Computed values

| compound | symmetry | case | theory | remark | total magnetic moment per atom [μ_B/atom] |
|---|---|---|---|---|---|
| CoAl | R-3m | (11-20) surface, 8.1 Å film | PBEsol | - | 0.4 |
| MnFeGaBi | Pmn21 | - | PBEsol | - | 1.2 |
| VCoCu (100) | I4mm | 4.5 Å thin film | LDA | - | 0.2 |
| MnNiCo2Pd12 | I4/mmm | - | LDA (VWN) | - | 0.7 |
| CoCuAl2 | P4/mmm | (110) surface, 10.1 Å film | PBEsol | - | 0.1 |
| Mn2FeNi (110) | P4/mmm | 8.0 Å thin film | PBEsol | doubtful | 1.5 |
| Co2Cu | P2/m | - | rev-vdW-DF2 | - | 1.1 |
| Fe (elemental iron) | - | (001) film, ~13 Å thick, outermost Fe replaced by Ta | PBEsol | - | 1.7 |
| MnPS3 (manganese thiophosphate) | C2/m | - | rev-vdW-DF2 | not the ground state | 1.0 |
| Pt2Ni3 | C2/m | - | rSCAN | - | 0.6 |
| BaCo2AsPO8 | R3 | - | PBE | - | 0.5 |
| Sr2RuSnO6 | I4/m | - | HSE06 | not the ground state | 0.2 |
| Fe2CoNi (110) | P4/mmm | 3.4 Å thin film | LDA | - | 1.9 |
| CoCu | P-6m2 | (11-20) surface, 6.1 Å film | PBEsol | - | 0.8 |
| MnCo (110) | Pm-3m | 4.0 Å thin film | optB86b-vdW | - | 1.9 |
| hexagonal close-packed nickel (0001) | - | 15.9 Å thin film | WC | - | 0.6 |